Computed values

orthorhombic Cu$_{2}$SnTe$_{3}$ (space group Imm2, #44), (010)-oriented surface, t$_{film}$ = 6.4 Å by r²SCAN+SOC → valence band maximum below the vacuum level 4.74 eV
monoclinic Ge$_{5}$Si$_{11}$ (space group Cm, #8), P$_{Si}$ center (site 11 of 11), 1 in every 22 substituted by r²SCAN → lattice constant a 25.36 angstrom, cell length b 3.896 angstrom, c-axis length 6.742 angstrom, average bond length at the dopant site (4 nearest neighbors) 2.367 angstrom, change in cell volume per atom -0.614 %
tetragonal CaMgAgAu$_{4}$ (space group I$\bar{4}$m2, #119) by DFT-LDA (remark: doubtful: it includes the strain energy of another functional's geometry) → enthalpy of mixing ΔH$_{mix}$ from the I$\bar{4}$m2 end members CaMgAg$_{5}$ and CaMgAu$_{5}$ -39.83 meV/atom
GaAlSb2 (space group I-42d) by HISS+SOC → computed E$_{g}$^dir 1.618 eV
La$_{3}$AuZn$_{2}$, film with its surfaces parallel to the (110) planes, thickness ≈ 8 Å, Ag substituted for the outermost Au by GGA-PBEsol → WF 3.17 eV
monoclinic Al$_{2}$O$_{3}$ (space group P2$_{1}$/c, #14), (010)-oriented surface, t$_{film}$ = 12.0 Å by HSE12s → valence band maximum below the vacuum level 8.71 eV
monoclinic Ag$_{4}$Hg$_{2}$SeSI$_{4}$ (space group Cm, #8) by GGA-PBEsol → isotropic shear modulus μ (Hill approximation) 6.99 GPa, VRH-averaged elastic modulus E 19.41 GPa, highest Γ-point phonon frequency of the simulation cell 316.3 cm-1, enthalpy of mixing ΔH$_{mix}$ from the Cmc21 end members Ag$_{2}$HgSI$_{2}$ and Ag$_{2}$HgSeI$_{2}$ 0.392 meV/atom, ν (Hill average) 0.389, longitudinal acoustic velocity (polycrystalline average) 2.428 km s⁻¹
tetragonal Ga$_{4}$AsSb$_{3}$ (space group P$\bar{4}$m2, #115), Al$_{Ga}$ center (next to 2 As and 2 Sb), 1 in every 16 substituted by GGA-PBEsol → ΔE$_{sub}$ -0.10 eV
VP2O7 (space group C2/c), Ta substituting for V, 1 in 4 by GGA-PBEsol → lattice constant a 15.59 angstrom, cell length b 3.920 angstrom, c-axis length 9.723 angstrom, mean shortest interatomic distance from the doping site 1.824 angstrom, change in cell volume per atom -2.406 %
triclinic PbSi$_{4}$Ge$_{4}$C (space group P1, #1) by WC → computed band gap 0.00 eV
Y$_{2}$PtTe, film with its surfaces parallel to the (11$\bar{2}$0) planes, ~10 Å thick, indexed on the ordered crystal's axes, outermost Pt replaced by Sn by HSE → computed band gap 0.00 eV
tetragonal ZrTiAg (space group P4/nmm, #129), (101)-oriented surface, t$_{film}$ = 9.7 Å by r²SCAN → DOS within ~0.2 eV of E$_{F}$ 1.170 states/eV per atom